Computed values

Al on Zr's site next to Ta on Zr's site in monoclinic ZrO2 (space group P21/c) was studied in HSE (remark: the host may rearrange around Al_Zr–Ta_Zr(+2)), where its net spin moment (charge +2) equals 2 μB. Within r²SCAN, Sr in dilute solid solution in orthorhombic Ni₂Si (space group Pnma, #62) (remark: it replaces Si; with a chemical potential of -1.27 eV for the replaced atom) is found to have a heat of solution from its element of 3.33 eV. Within HSE, the (010) surface of Ba3SrO4 (space group Cmmm) (ending in Ba2O2 over BaSrO2, from the bulk band edges) is found to have an electron affinity of 0.01 eV. Within r2SCAN+rVV10, monoclinic InCdAgSe₃(010) surface (space group Cm, #8) (top layer InCdAgSe3, then InCdAgSe3) is found to have a surface energy of 0.44 J/m2. Within r2SCAN with HSE06 band edges, Li_{Ca} in zircon-type CrCaO₄ (at the allowed chemical potentials that minimize its formation energy) (remark: further charges may be stable) is found to have a formation energy with Fermi level in mid gap of 2.06 eV. tetragonal Mo₂WO₆(100) surface (space group P4₂/mnm, #136) (top layer O, then 2 O) was studied in r2SCAN+U, where its filled surface states above valence top equals 0.49 eV and its tensile surface stress averaged over directions equals 0.0 N/m. Sᵢ in 2H-SnS₂ was studied in HSE (remark: further charges may be stable), where its transition level above valence band (+4/+2) equals 0.41 eV, its transition level below conduction band (+4/+2) equals 1.99 eV, its transition level above valence band (+2/0) equals 0.99 eV and its transition level below conduction band (+2/0) equals 1.41 eV. cubic BiGa₈As₇(100) surface (space group F4̄3m, #216) (top layer a half-occupied layer of Ga, then 4 As, 4 Ga and BiAs₃, from the bulk band edges) was studied in r²SCAN, where its ionization energy equals 4.58 eV. N_{S} in orthorhombic CdCu₂SiTe₂S₂ (space group Fmm2, #42) was studied in r2SCAN with HSE06 band edges, where its transition level above valence band (0/-1) equals 0.05 eV and its transition level below conduction band (0/-1) equals 1.12 eV. The (111) surface of Fe14CoAl (space group Cmmm) (ending in Fe7Al over Fe7Co and, on the other side, ending in Fe7Co over Fe7Al) was studied in r²SCAN, where its mean surface energy equals 2.48 J/m² and its mean tensile surface stress averaged over directions equals 1.7 N/m. double perovskite WZnBa₂O₆(110) surface (top layer 2 O, then Ba₂ZnWO₂, from the bulk band edges) was studied in r²SCAN, where its electron affinity equals 2.89 eV. Within r2SCAN with HSE06 band edges, Si_{As} in monoclinic IrRhTi₂As₂ (space group Pm, #6) (site multiplicity 1, Wyckoff letter b, coordinates 0.62, 0.5, 0.38) is found to have a transition level above valence band (0/-1) of 0.02 eV and a transition level below conduction band (0/-1) of 1.71 eV. monoclinic V₂Zr₂C₃(100) surface (space group C2/m, #12) (top layer C, then Zr and, on the other side, top layer Zr, then V) was studied in r²SCAN, where its mean surface energy equals 3.20 J/m² and its mean tensile surface stress averaged over directions equals -0.9 N/m. monoclinic NbFeSe₂ (space group P2₁/c, #14) was studied in r2SCAN+rVV10, where its layer net moment equals 1.97 μB per formula unit, its layer thickness between outermost nuclei equals 4.11 Å, its layer spacing in the crystal equals 6.67 Å and its shortest contact between layers equals 3.67 Å. Sb_{Ge} in monoclinic MgGeN₂ (space group Cm, #8) (2a site (0.5, 0, 0.51), in equilibrium with the host's decomposition products) was studied in r2SCAN with HSE06 band edges (remark: further charges may be stable), where its formation energy with Fermi level in mid gap equals 1.93 eV. Within r2SCAN+rVV10 with HSE06 band edges, As_{S} in orthorhombic Cs₃AsS₄ (space group Pnma, #62) (Wyckoff position 8d at (0.17, 0.59, 0.96)) is found to have a transition level above valence band (+2/+1) of 0.19 eV, a transition level below conduction band (+2/+1) of 3.28 eV, a transition level above valence band (+1/0) of 1.26 eV, a transition level below conduction band (+1/0) of 2.21 eV, a transition level above valence band (0/-1) of 2.19 eV and a transition level below conduction band (0/-1) of 1.29 eV.